Simulation summary

rev-vdW-DF2 predicts that solid Zr2(C8H14NO2)2(OiPr)6 (C8H14NO2 has SMILES COCCN=C(C)C=C(C)[O-]) (molecular crystal, space group P-1, 1 formula unit per primitive cell) has a mean Zr–O bond distance of 2.096 Å, a mean Zr–N bond distance of 2.328 Å, a mean bridged Zr-Zr distance of 3.603 Å, a nearest C–H distance between neighboring molecules of 2.70 Å, a shortest intermolecular d(H···H) of 2.22 Å and a nearest O–H distance between neighboring molecules of 2.61 Å.